Simulation summary

Formula; Space group; Functional; Total magnetic moment per atom [μB per atom]
InAlSe3; R3m, No. 160; r2SCAN+rVV10; 0.00
RbClO3; R3m, No. 160; r2SCAN; 0.00
RbCdF3; P63mc, No. 186; r2SCAN; 0.00
Na3NbSe4; I-43m, No. 217; r2SCAN+rVV10; 0.00
Li2MgPt4Zn; I41/amd, No. 141; r2SCAN; 0.00
La4Bi2S9; Pnma, No. 62; r2SCAN+rVV10; 0.00
Ca2AuIn; Fm-3m; PBE; 0.00
Li4PdF2; P3m1, No. 156; r2SCAN; 0.00